Within r2SCAN, C diffusion along the Σ9 (114)[1-10] symmetric tilt grain boundary in fcc Ir (remark: this method missed its lab check) is found to have a diffusion barrier of interstitial C along [1-10] of 0.77 eV and a diffusion barrier of interstitial C along [22-1] of 2.33 eV.